Calculated properties

r2SCAN+rVV10 gives orthorhombic GeSe (001) on top of hexagonal CrSi2 (10-10) a closest atomic contact across the interface of 2.39 Å.
r2SCAN+rVV10 with HSE06 band edges predicts that rhombohedral La4Ti3O12 (0001)/hexagonal MoTe2 (0001) has a valence band lineup (La4Ti3O12 measured from MoTe2) of -1.03 eV and a conduction band lineup (La4Ti3O12 measured from MoTe2) of 2.25 eV.
r2SCAN+rVV10 predicts that orthorhombic Hf3AlN (001) on top of orthorhombic Sr3P4 (110) has a closest atomic contact across the interface of 2.52 Å and an interfacial dipole of 1.95 eV.
r2SCAN+rVV10 with HSE06 band edges predicts that a film of fcc Au (111) on trigonal Mg4Ta2O9 (0001) (remark: this method failed a lab check: a barrier's change between two metals on one substrate) has an E_c − E_F at the interface of 3.52 eV and an E_F − E_v at the interface of 2.36 eV.
r2SCAN+rVV10 predicts that fcc Pt (111) on top of hexagonal ScB2 (11-20), fit 4 has a work of separation per unit area of 5.28 J m-2, a closest atomic contact across the interface of 2.15 Å and a CPD of 2.10 eV.
r2SCAN+rVV10 gives Im-3m Nb(100) on Pbca HfO2(010) (remark: this method failed a lab check: work of separation) a work of separation per unit area of 2.66 J m-2.
HSE predicts that InNbO3 (R-3) has a computed minimum direct band gap of 2.05 eV.
r²SCAN predicts that TiMo7 (P4/mmm) has a ρ of 9.57 g/cm^3, an energy relative to the most stable decomposition products of 5 meV/atom, a cohesive energy E_c of 5.60 eV per atom and an electronic density of states at the Fermi level N(E_F) of 0.49 per eV per atom.